Formula; Symmetry; Case; Theory; Result
h-BN; P63/mmc; C on B's site next to a vacancy of N, at the measured lattice, charge +1, spin 1/2, about C2v symmetry, nucleus: N with 3 B at 1.42 to 1.45 Å, 4.03 Å from the atom with the most spin, mean of 2 alike; r2SCAN on HSE06 geometries; "¹⁴N nuclear quadrupole coupling constant -0.42 MHz; Voronoi spin population of the atom 0.021 electrons"
NbSi2; P6222; freestanding (0001) thin film (t = 1.32 nm), number of atomic layers N = 6; PBEsol + non-self-consistent spin-orbit coupling on rescaled r2SCAN geometries; DOS at E_F 0.661 states/(eV atom)